First-principles data

| formula | space group | system | method | c-axis resistivity–mean free path product [10⁻¹⁶ Ω m²] |
|---|---|---|---|---|
| LaRu₂Si₂ | I4/mmm, #139 | at the lattice parameters of LaNi₂Si₂ | PBEsol | 7.451 |
| CaP₂Rh₂ | I4/mmm, #139 | at the lattice parameters of BaRh₂P₂ | r2SCAN | 16.53 |
| Au₅Sn | R32, #155 | - | PBEsol | 16.61 |
| AlC₂Ta | R3̄m, #166 | - | r2SCAN | 20.48 |